(100)-oriented Y₂(CN₂)₃ surface [C2/m], outermost layer N, subsurface C, from the bulk band edges / hybrid DFT (HSE06) / VBM depth below vacuum 6.30 eV
(101)-oriented LaMnSbO surface [P4/nmm], outermost layer Sb, subsurface MnO, from the bulk band edges / DFT (r2SCAN) / VBM depth below vacuum 4.58 eV
(10-11)-oriented Ca₆GaN₅ surface [P6₃/mcm], outermost layer CaN, subsurface Ca, from the bulk band edges / hybrid DFT (HSE06) / VBM depth below vacuum 3.97 eV
(20-1)-oriented Cu₂In₂SeS₃ surface [C2], outermost layer Cu, subsurface Se, from the bulk band edges / hybrid DFT (HSE06) / VBM depth below vacuum 5.72 eV
(101)-oriented Cu₂GaAlS₄ surface [I-4], outermost layer Cu, subsurface S, Cu, S and Al, from the bulk band edges / hybrid DFT (HSE06) / VBM depth below vacuum 6.04 eV
4H-Ge [P63/mmc], (10-11) surface, ending in Ge over Ge and Ge, from the bulk band edges / DFT (r2SCAN) / VBM depth below vacuum 4.51 eV [expt.: Ge (Fd-3m): ionisation energy = 4.8 eV (vacuum-cleaved surface)]
(20-1)-oriented Ag₃P₁₁ surface [Cm], outermost layer 2 P, subsurface Ag, from the bulk band edges / DFT (r2SCAN) / VBM depth below vacuum 4.81 eV
(110)-oriented Mg₂CdZnSe₄ surface [I-42m], outermost layer CdZnSe₂, subsurface Se, from the bulk band edges / hybrid DFT (HSE06) / VBM depth below vacuum 6.80 eV
(0001)-oriented YNb₃S₆ surface [P6₃/mcm], outermost layer a half-occupied layer of Y, subsurface 3 S, from the bulk band edges / hybrid DFT (HSE06) / VBM depth below vacuum 2.31 eV
PdU2S4 [Fdd2], (111) surface, ending in half a plane of U over S, from the bulk band edges / DFT (r2SCAN) / VBM depth below vacuum 4.16 eV
(11-20)-oriented Ba₃InCl₃F₆ surface [P6₃/m], outermost layer Cl, subsurface BaCl and BaF₂, from the bulk band edges / DFT (r2SCAN) / VBM depth below vacuum 6.93 eV
(001)-oriented GdPS surface [Pnma], outermost layer S, subsurface S and Gd, from the bulk band edges / hybrid DFT (HSE06) / VBM depth below vacuum 5.80 eV
(100)-oriented ZrP₂S₆ surface [P4₂/m], outermost layer P, subsurface 2 S, from the bulk band edges / hybrid DFT (HSE06) / VBM depth below vacuum 6.68 eV
(11-1)-oriented Ca₂NbMoO₆ surface [C2/m], outermost layer CaO, subsurface CaO, from the bulk band edges / r2SCAN+U / VBM depth below vacuum 3.10 eV
(010)-oriented Cu₂CdSnSeS₃ surface [Cm], outermost layer CuS, subsurface CuS, from the bulk band edges / DFT (r2SCAN) / VBM depth below vacuum 5.68 eV
(110)-oriented B1 AgCl surface, outermost layer AgCl, subsurface AgCl, from the bulk band edges / hybrid DFT (HSE06) / VBM depth below vacuum 7.16 eV [expt.: AgCl (Fm-3m): ionisation energy = 6 eV (photoemission threshold)]